Benchmark for SmSeF (P4/nmm)

Lattice constant a
- calculated, DFT-PBEsol: 3.946 Å
- expt.: 3.97 Å (PbFCl type)

Lattice constant c
- calculated, DFT-PBEsol: 7.117 Å
- expt.: 7.1 Å (PbFCl type)